Computed values

| compound | system | theory | remark | result |
|---|---|---|---|---|
| Ag(111) with an adatom | reaction Ag* + HI(g) + PMe3(g) → AgI(PMe3)(g) + 0.5 H2(g) at the added Ag atom (originally bonded to 3 Ag), 1.80 nm² cell | RPBE//r2SCAN+rVV10 | not checked against measurements | overall reaction energy per atom removed -1.28 eV |
| Ir(EtCp)(cod) adsorbed on Ir(111) precovered with 3.7 NH per nm² | 1.61 nm² cell, cod: 1,5-cyclooctadiene | optB88-vdW//rev-vdW-DF2 | the same calculation in rev-vdW-DF2 missed its lab check on clean surfaces; the search may have missed a lower arrangement of the layer; it binds differently on the clean surface | change in adsorption energy from the clean surface (positive if weaker) 0.10 eV |
| amorphous SiO2 with 4.1 OH/nm² | tricarbonyl(trimethylenemethane)ruthenium adsorbed on a full inhibitor layer of (tert-butyl)(dimethylamino)dimethylsilane (bound by SiMe2(tBu)(NMe2) + H* → SiC6H15* + C2H7N; 2.1 per nm²), less one molecule per cell,, 1.45 nm² cell, gas at 10 Pa | transition-state theory on ωB97M-V//r2SCAN+rVV10 | not checked against measurements; one patch of a glass that a learned potential made; the slab has a lower form; with estimated vibrations | log10 of the equilibrium fractional coverage by the intact molecule, ignoring reactions (250 °C) -7.3 |
| Ni(iPr-amd)2 adsorbed on Ni/Si-terminated NiSi(111) precovered with 2.6 H per nm² | 1.54 nm² cell, iPr-amd: N,N'-diisopropylacetamidinate | RPBE//rev-vdW-DF2 | the same calculation in rev-vdW-DF2 missed its lab check on clean surfaces; the surface itself rearranges; the layer rearranges into a higher form than its reference, and a lower one may exist; it binds differently on the clean surface | change in adsorption energy from the clean surface (positive if weaker) 0.80 eV |